Simulation summary

the fourth transition state in the aqueous cleavage of the Ti-O bond of Ti(OH)3-OTi(OH)3 (a cluster model of TiO2) by HO2⁻ (keeping its O-O bond), 3 further explicit waters, etchant at 1 mol/L, a path on which the metal first binds the new group; at this point: Ti-O breaks | ωB97M-V/SMD//B3LYP-D4 | bond order (Wiberg) of the Ti–O linkage to the departing fragment 0.10 | IAO partial charge of the central Ti 1.47 e | leaving O atom charge (IAO) -0.71 e
second transition state of Ti-O bond breaking during aqueous etching of TiO2 with HF (modeled by the Ti(OH)3-OTi(OH)3 cluster), 3 further explicit waters, etchant at 1 mol/L, a path on which the metal first binds the new group; at this point: Ti-O breaks | ωB97M-V/SMD//B3LYP-D4 | bond order (Wiberg) of the Ti–O linkage to the departing fragment 0.07 | IAO partial charge of the central Ti 1.42 e | leaving O atom charge (IAO) -0.70 e
first transition state in the aqueous cleavage of the Ti-O bond of Ti(OSiH3)2(OH)-OSiH3 (a cluster model of a silicate of Ti) by HCl, 3 further explicit waters, etchant at 1 mol/L, its parts already together, a path on which the metal first binds the new group; at this point: Ti-Cl forms | ωB97M-V/SMD//B3LYP-D4 | bond order (Wiberg) of the Ti–O linkage to the departing fragment 0.28 | IAO partial charge of the central Ti 1.45 e | leaving O atom charge (IAO) -0.87 e | Wiberg bond index (WBI) for the incipient Ti–Cl bond 0.20